Q: What does HSE06+SOC give for electrons in T2-MgAl2C2 in P-3m1?
A: The Seebeck coefficient α for a doping density of 1e+18/cm³ at 300 K is -520 μV K⁻¹, the Seebeck coefficient α for a doping density of 1e+19/cm³ at 300 K is -324 μV K⁻¹, the Seebeck coefficient α for a doping density of 1e+20/cm³ at 300 K is -145 μV K⁻¹ and the Seebeck coefficient α for a doping density of 1e+21/cm³ at 300 K is -42 μV K⁻¹.

Q: What does r²SCAN+rVV10 give for tetragonal ZnNa2Ge2Se6 in I4/mcm (at 300 K)?
A: The third-order force as a percentage of the second-order force for classical thermal displacements is 19, the percent 4-phonon contribution to τ⁻¹ of heat-carrying phonons is 28 and the 100 × κC/(κP + κC) is 19.

Task: estimate the r²SCAN+SOC result for orthorhombic Sn2Pd2NbY in Pmn2_1 (remark: The undoped crystal's own electrons and holes change the coefficient by 10 μV/K or more up to 10¹⁹ per cm³ at 600 K and up to 10²⁰ at 900 K, and the second set's often at heavier doping and lower temperature too. Those values, of which some even have their sign reversed, hang on the gap, and on giving electrons and holes the same relaxation time. HSE06 gives these bands a gap of 0.54 eV).
Answer: undoped c-axis Seebeck coefficient at 300 K -274 μV K⁻¹, undoped c-axis Seebeck coefficient at 600 K -196 μV K⁻¹ and undoped c-axis Seebeck coefficient at 900 K -152 μV K⁻¹

Task: estimate the r²SCAN+U result for tapiolite-(Mn) (manganese tantalate) (at 600 K).
Answer: third-order force as a percentage of the second-order force for classical thermal displacements 20, percent 4-phonon contribution to τ⁻¹ of heat-carrying phonons 20 and 100 × κC/(κP + κC) 25

Task: estimate the HSE06+SOC result for holes in LiY(BH4)4 in P-42m.
Answer: Seebeck coefficient α for a doping density of 1e+18/cm³ at 900 K 793 μV K⁻¹, Seebeck coefficient α for a doping density of 1e+19/cm³ at 900 K 594 μV K⁻¹, Seebeck coefficient α for a doping density of 1e+20/cm³ at 900 K 396 μV K⁻¹ and Seebeck coefficient α for a doping density of 1e+21/cm³ at 900 K 202 μV K⁻¹

Task: estimate the HSE06+SOC result for hole carriers in tetragonal ordered Mg0.25Hg0.75Te in I-42m.
Answer: Seebeck coefficient α for a doping density of 1e+18/cm³ at 300 K 456 μV K⁻¹, Seebeck coefficient α for a doping density of 1e+19/cm³ at 300 K 263 μV K⁻¹, Seebeck coefficient α for a doping density of 1e+20/cm³ at 300 K 100 μV K⁻¹ and Seebeck coefficient α for a doping density of 1e+21/cm³ at 300 K 30 μV K⁻¹

Q: What does DFT-r2SCAN give for orthorhombic cesium sulfate in Pnma?
A: The phonon cut-off frequency ν_max is 1152 1/cm, the maximum ωLO(Γ) is 1152 1/cm, the average phonon frequency is 380 1/cm, the ΘD from the first moment of the phonon DOS is 729 K, the largest frequency gap in the phonon band structure is 352 1/cm and the zero-point energy (ZPE) is 70.7 meV per atom.

Q: What does DFT-r2SCAN give for hexagonal Sn3Zr5P in P6_3/mcm?
A: The mean on-site interatomic force constant (IFC) for Zr is 151 N/m, the mean on-site interatomic force constant (IFC) for Sn is 142 N/m and the mean on-site interatomic force constant (IFC) for P is 174 N/m.